First-principles data

- substitutional Nb impurity at a lattice site 2.2 Å beneath the (111) surface of Rh: BEEF-vdW on rescaled rev-vdW-DF2 geometries (remark: the same calculation in rev-vdW-DF2 missed its lab check on pure metals) formation energy of substitutional Nb on the Rh site (referenced to the elemental solids) -2.39 eV, energy of segregation from the corresponding site 4.3 Å deep to this site (negative if favorable) -0.53 eV
- Zn_Si defect 5.0 Å beneath the Si/Ti-terminated (210) surface of TiSi, a > c > b: r2SCAN+rVV10 on rescaled rev-vdW-DF2 geometries (remark: the same calculation in rev-vdW-DF2 missed its lab check on pure metals) formation energy of substitutional Zn on the Si site (referenced to the elemental solids) 1.17 eV
- Ti₅Si₃(0001) slab with one In atom substituted at the Ti site 5.1 Å below its Si/Ti-terminated surface: rev-vdW-DF2 (remark: this method missed its lab check on pure metals) substitution energy E_sub with InH₃ gas minus 3/2 H₂ as the In reservoir and solid Ti as the Ti reservoir -0.27 eV
- Pt substituting for one N atom in the outermost layer of the TiN(100) surface, platinum relaxes away from the ideal site: r2SCAN+rVV10 on rescaled rev-vdW-DF2 geometries (remark: the same calculation in rev-vdW-DF2 missed its lab check on pure metals) substitutional formation energy of Pt on the N site relative to bulk Pt and NH₃(g) − 3/2 H₂ 1.62 eV, energy of segregation from the corresponding site 4.3 Å deep to this site (negative if favorable) -4.98 eV
- substitutional Mn impurity at a lattice site 2.3 Å beneath the (10-11) surface of Ru: BEEF-vdW on rescaled rev-vdW-DF2 geometries (remark: the same calculation in rev-vdW-DF2 missed its lab check on pure metals) Mn-for-Ru replacement energy relative to a single Mn atom in vacuum and solid Ru -3.42 eV, energy of segregation from the corresponding site 4.4 Å deep to this site (negative if favorable) -0.11 eV
- Si/Ti-terminated (131) surface of C54-structured TiSi₂ containing one Ag-on-Si point defect at a depth of 4.6 Å, lattice constants ordered a < b < c: rev-vdW-DF2 (remark: this method missed its lab check on pure metals) formation energy of substitutional Ag on the Si site (referenced to the elemental solids) 2.22 eV